Simulation summary

With r2SCAN meta-GGA, we obtain for mode I cleavage on (111) in cubic ruthenium (Ru) (space group No. 225) (cut between atomic planes 2.19 Å apart) a traction (at a rigid opening of 1.05 Å) of 27.6 GPa, a traction (at a rigid opening of 1.4 Å) of 18.6 GPa, a traction (at a rigid opening of 1.9 Å) of 9.54 GPa, a traction (at a rigid opening of 2.6 Å) of 3.48 GPa and a traction (at a rigid opening of 3.6 Å) of 0.87 GPa.
With r2SCAN meta-GGA, we obtain for an O atom (bonded to 4 Zn; 3.07 Å from the defect) at interstitial H (charge -1; as H on metal; nearest metals Zn at 1.6 Å, Zn at 2.0 Å, In at 2.7 Å, Ga at 2.8 Å and Zn at 3.1 Å) in a-InGaZnO₄ (cooling rate 270 K/ps) (remark: such values missed their lab check; a learned potential made the glass; usually not the lowest form at this charge; includes a lasting rearrangement of the glass) a quadrupole coupling C_Q of ¹⁷O of -2.64 MHz and a field-gradient asymmetry η of 0.58.
With r2SCAN-D4//ωB97X-D3(BJ), we obtain for dissociative ionization of gaseous TeO(OH) by electron impact to give TeO + OH⁺ + 2 e⁻ (remark: not checked against measurements) a thermochemical threshold energy at 0 K of 15.67 eV.
Calculations on zinc-blende InP (space group F-43m) with r2SCAN + Boltzmann transport (3- and 4-phonon and isotope scattering) (remark: only informally compared with measurements) yield a lattice thermal conductivity at 200 K of 115 W/(m K), a lattice thermal conductivity at 300 K of 64.2 W/(m K), a lattice thermal conductivity at 400 K of 42.2 W/(m K) and a lattice thermal conductivity at 600 K of 23.3 W/(m K). Experiment gives it a thermal conductivity of 68 W/(m K) (cubic, 300 K).
With HISS + one-dimensional multiphonon theory with HSE06 coupling, we obtain for a phosphorus-on-silicon substitution in beta-silicon nitride (net spin 1 μB at charge 0 and 0 μB at charge -1, in a metastable form at charge 0) (remark: one charge is never the lowest (negative U); it has rearranged away from the named sites; one vibration describes it poorly; near or past the s-wave limit, so it only shows fast capture; such values missed their lab check badly, and real capture can be far faster) a direct multiphonon capture cross-section at 300 K (electron capture at charge 0) of 2.9e-12 cm².
Calculations on an unsupported 5-cation-layer HfO₂ (111) slab cleaved from the cubic Fm-3m phase (at +3% biaxial strain, bare, held to its symmetry) with r2SCAN+rVV10 (remark: not checked against measurements; keeps its phase only while its symmetry is held) yield a spacing between cation layers 1 and 2 (counted from the surface, mean of both faces) of 2.766 Å and a spacing between cation layers 2 and 3 (counted from the surface, mean of both faces) of 2.820 Å.
With optB88-vdW//rev-vdW-DF2, we obtain for the reaction Zn(iPr-amd)(C2H5)* → Zn(C2H5)* + iPr-amd* on Cu(111) (iPr-amd: N,N'-diisopropylacetamidinate) (remark: the same calculation in rev-vdW-DF2 missed its lab check; the top lies below the separated reactants or products) an activation barrier from the adsorbed reactant of -0.05 eV and an energy of the transition state relative to the gas-phase reactant of -1.73 eV.
Calculations on the gas-phase ligand exchange Ru(CH3)Cp(CO)2 + SiH2Cl2 → RuCpCl(CO)2 + SiH2ClCH3 with PBE0-D3(BJ)//ωB97X-D3(BJ) (remark: not checked against measurements; part of the path wasn't followed, so the barrier may be higher) yield an activation enthalpy at 298 K (from separated reactants, singlet path) of 131.8 kJ/mol.
With dielectric-dependent range-separated hybrid r2SCAN, we obtain for titanium adatom on free-standing single-layer 1T-PtS₂ (remark: the same atoms are lower as another defect; one charge is never the lowest in HSE06 (negative U); such values missed their lab check) a transition level above valence band (+1/0) of 0.75 eV, a transition level below conduction band (+1/0) of 2.41 eV and a transition level relative to the vacuum level (+1/0) of -6.52 eV.
Calculations on the etch step (*NH)(*O)SiF2 + HF(g) + HF(g) → (*O)SiF3···*NH2 + HF(g) (HF adding across the Si-N back bond, with a second HF as the proton's relay; once the site has reacted with 1 HF) on amorphous Si₂N₂O terminated with 1.7 NH₂, 3.4 OH and 3.4 NH groups per nm² (at the Si that starts bonded to F at 1.58, F at 1.60, O at 1.62 and N at 1.68 Å, 1.18 nm² cell) with HSE06-D3(BJ)//r2SCAN+rVV10 (remark: r2SCAN+rVV10 missed its lab check on barriers; a higher saddle may lie on the way; its edge-sharing tetrahedra may be unusually reactive; one patch of a glass that a learned potential made; one site of one small amorphous model; the surface is metastable, as it has a lower form) yield an activation barrier (from the adsorbed state) of 0.93 eV, a transition-state energy (relative to the separated reactants) of -0.25 eV, a reverse barrier (from the adsorbed products) of 0.61 eV and an overall barrier (largest rise from any state to a later one, desorption included) of 0.93 eV.
Calculations on an O atom (bonded to 2 In and 2 Zn; 2.75 Å from the defect) at an O vacancy holding one H (charge -1; as H on metal; the missing O was bonded to 2 In and 2 Zn; nearest metals Zn at 1.8 Å, In at 2.0 Å, In at 2.3 Å, Zn at 2.4 Å and Zn at 3.3 Å) in amorphous oxide of In and Zn in the atomic ratio 1:3 with r2SCAN meta-GGA (remark: such values missed their lab check; a learned potential made the glass; it may ionize in a larger cell; metals trap two of the electrons, and in HSE06 such forms are almost never as stable as charge +1) yield a quadrupole coupling C_Q of ¹⁷O of 1.27 MHz and a field-gradient asymmetry η of 0.71.
Calculations on a surface W atom (bonded to 10 W, and to Ru of the adsorbate; 0.1 Å above the adsorbate-free surface's top heavy atom) beside intact adsorbed RuCp2 on clean W(110) (coverage 0.88 per nm²) with PBEsol ΔSCF on r2SCAN+rVV10 geometries (remark: its lab check passed, but had no case like this; partly dissociated, with a bond stretched by over 18%) yield a core-level W 4f7/2 binding energy (from the Fermi level, calibrated to one measured line) of 31.30 eV and a core-level W 4f7/2 binding-energy shift (relative to the substrate's own line) of -0.09 eV.
Calculations on a Cl atom (in ClH2Si; bonded to Si) of reacted SiH2Cl2 (split into ClH2Si (on Ge) and Cl (on Ge)) on bare Ge(100) slab with p(2×2) dimer buckling (coverage 0.78 per nm²) with HSE06 ΔSCF on r2SCAN+rVV10 geometries (remark: its lab check passed, but had no case like this; other products may be lower) yield a core-level Cl 2p3/2 binding energy (from the vacuum level of the adsorbate-free surface, calibrated to one measured line) of 204.34 eV.
With HSE06 on r2SCAN+rVV10 geometries, we obtain for bilayer SnSe₂ stacked AbC AcB with one layer rotated in plane by 180° (sites lettered from the bottom, anions in capitals) (remark: not checked against measurements) a mean electrostatic potential at the upper layer's atoms minus the lower's of 15.4 mV.
Calculations on fcc Al(111) with an ordered adlayer of one H atom per primitive surface cell (primitive surface cell) with r2SCAN meta-GGA (remark: the layer's order was imposed) yield a mean Al-H bond length between added atoms and the substrate of 1.91 Å.
With optB88-vdW//PBE0-D3(BJ), we obtain for the gas-phase reaction SiF3CH3 → SiF3CH2 + H (remark: not checked against measurements) a reaction enthalpy at 298 K of 425.9 kJ/mol.
With PBEsol + transition-state theory with r2SCAN vibrations, we obtain for V_AlV_Ti in orthorhombic TiAl₂ (space group No. 65) (with the a axis shorter than b) (remark: the same calculation in r2SCAN missed its lab check on diffusion in compounds; a lower path may exist) a log10 of the defect's own diffusion coefficient in cm²/s at 300 °C (along a) of -14.8.
Calculations on a single gas-phase pair of neutral Se and Nb atoms (lowest electronic state found, head-on collision, by centre-of-mass energy) with scalar-relativistic CCSD(T) (remark: not checked against measurements) yield a distance of closest approach (at 3000 eV) of 0.4482 Å.
Calculations on the gas-phase dissociative electron attachment e⁻ + RhCp(CO)(NMe3) → RhCp(NMe3)⁻ + CO with B2GP-PLYP-D3(BJ)//ωB97X-D3(BJ) (remark: not checked against measurements; the double hybrid and the other functionals disagree; a ground state's spin is unsure; spin-contaminated; an electronic state is unsure) yield a thermochemical threshold energy at 0 K of 3.13 eV.
With transition-state theory on r2SCAN+rVV10, we obtain for the reaction In (adatom) + Al (top layer) → In (top layer) + Al (adatom) (an adatom's exchange into the top layer) on clean AlAs (110) (1.36 nm² cell) (remark: not checked against measurements) a log10 of the rate constant of crossing the barrier in s⁻¹ (400 °C) of 0.3, a log10 of the rate constant of crossing the barrier in s⁻¹ (550 °C) of 2.6 and a log10 of the rate constant of crossing the barrier in s⁻¹ (700 °C) of 4.2.
With LC-ωPBE-D3(BJ)/SMD//B3LYP-D4 with no outer waters, we obtain for the aqueous conversion of [Zn(C2H3O2)2(H2O)4] (octahedral, singlet, ligand bound by 2 carboxyl O) to [Zn(C2H3O2)2(H2O)2] (octahedral, singlet, ligand bound by 4 carboxyl O) (balanced by liquid water; ligand, in any protonation state: acetate) (remark: not checked against measurements) a standard Gibbs energy change at 25 °C of -15.5 kJ/mol.
Calculations on an In atom (neighbours O at 2.05, 2.13, 2.16, 2.17 and 2.37 Å; H at 1.93 Å; nearest metal In at 3.03 Å; 1.93 Å from the defect) at interstitial H (charge -1; as H on metal; nearest metals In at 1.9 Å, In at 2.0 Å, In at 2.9 Å, In at 3.0 Å and In at 3.2 Å) in amorphous In2O3 with LAK ΔSCF on r2SCAN geometries (remark: not checked against measurements; a learned potential made the glass; usually not the lowest form at this charge; without the cell's charged background, about 0.2 eV higher per unit of positive charge) yield a core-level In 3d binding-energy shift (relative to its element's mean in the defect-free film) of -0.57 eV.
Calculations on the gas-phase dissociative electron attachment e⁻ + AlMe2(iBu) → AlMe2⁻ + iBu with CCSD(T)//ωB97X-D3(BJ) (remark: not checked against measurements) yield a thermochemical threshold energy at 0 K of 2.41 eV.
Calculations on the reaction C4H12NOSi* + H2O → C4H13NOSi + OH* at a full inhibitor layer of bis(dimethylamino)dimethylsilane (bound by SiMe2(NMe2)2 + H* → SiC4H12N* + C2H7N; 2.3 per nm²) on hydroxylated m-ZrO₂(1̄11), bridging OH coverage 4.5 nm⁻² (1.33 nm² cell) with rev-vdW-DF2//r2SCAN+rVV10 (remark: r2SCAN+rVV10 missed its lab check on layers' densities and losses) yield a reaction energy (from the separated reactants to the adsorbed products) of -0.25 eV, a reaction energy (from the separated reactants to the separated products) of 1.00 eV and a desorption energy of the gaseous product of 1.25 eV.
With ωB97M-V//ωB97X-D3(BJ), we obtain for gaseous VCl3(NHMe) (name: trichloro(methylamido)vanadium) (remark: the ion is at best metastable) a change in the cation's energy on relaxing from the neutral's geometry of -0.27 eV.
With r2SCAN meta-GGA, we obtain for TiN (space group Fm-3m) (in biaxial tension in (111), equal strains in the plane, free along its normal) a stiffness of the softest long-wavelength acoustic wave (at 6% biaxial strain) of 133.6 GPa and a stiffness of the softest long-wavelength acoustic wave (at 8% biaxial strain) of 101.2 GPa.
With detailed balance with unit sticking on r2SCAN+rVV10//rev-vdW-DF2, we obtain for CO₂ on Co(0001) (remark: the same calculation in rev-vdW-DF2 missed its lab check on binding energies) a log10 of the desorption rate constant in s⁻¹ (200 °C) of 11.7, a log10 of the desorption rate constant in s⁻¹ (300 °C) of 12.0 and a log10 of the desorption rate constant in s⁻¹ (400 °C) of 12.1.
With optB88-vdW//rev-vdW-DF2, we obtain for the surface reaction MoO₂Cl₂_ads → MoOCl₂_ads + O_ads on Mo(110) with 10.7 × 10¹⁴ cm⁻² of preadsorbed Si (1.12 nm² cell) (remark: the same calculation in rev-vdW-DF2 missed its lab check on clean surfaces' barriers; the barrier may be too high, as the path starts above the reactants' lowest state; the saddle has no imaginary mode on a rigid slab; the surface itself rearranges) an energy of the transition state relative to the gas-phase reactant of -1.54 eV and an energy of the transition state less that on the clean surface, both relative to the gas of 3.17 eV.
Calculations on an isolated CO molecule on a freestanding monolayer of hexagonal BN with a four-atom nanopore (one nitrogen atom and its three neighbors missing) whose 6 rim atoms are replaced by oxygen with rev-vdW-DF2 on r2SCAN+rVV10 geometries (remark: r2SCAN+rVV10 missed its lab check on the few such cases measured; partly strain, at r2SCAN+rVV10's lattice constant) yield an energy relative to the free gas (at the transition state for passing through) of 0.75 eV and a barrier to pass through the sheet from its physisorption well of 0.91 eV.
Calculations on the aqueous half-reaction [SnF2(H2O)4]²⁺ + 2 e⁻ ⇌ [SnF2(H2O)] + 3 H2O with r2SCAN-D4/SMD//B3LYP-D4 with no outer waters and a literature proton hydration energy (remark: the same calculation in ωB97M-V/SMD missed its lab check; the method's mean absolute error on like measurements is 0.26 V) yield a standard reduction potential vs SHE of 0.71 V.
With PBEsol ΔSCF on r2SCAN geometries, we obtain for a nitrogen-on-oxygen substitution paired with a phosphorus-on-silicon substitution in alpha-quartz silica (charge 0, atom: P with 1 N at 1.52 Å and 3 O at 1.57 to 1.58 Å, part of the defect) (remark: such values missed their lab check, which had only other elements) a core-level P 2p binding-energy shift (relative to P on Si's site at charge +1) of -2.61 eV.
With PBEsol ΔSCF on HSE06 geometries, we obtain for a Ga atom (bonded to 4 As at 2.49 Å; 8.1 Å into the In0.5Ga0.5As from the interface) in a stack of epitaxial In₀.₅Al₀.₅As on In₀.₅Ga₀.₅As(001) with no misfit strain relaxation (remark: atoms' shifts narrowly missed their lab check; one small model of the interface; the alloy is an ordered stand-in) a core-level Ga 2p binding-energy shift (relative to the mean line inside the In0.5Ga0.5As) of 0.00 eV, an initial-state part of the Ga 2p shift (relative to the mean line inside the In0.5Ga0.5As) of 0.00 eV and a final-state (screening) part of the Ga 2p shift (relative to the mean line inside the In0.5Ga0.5As) of 0.00 eV.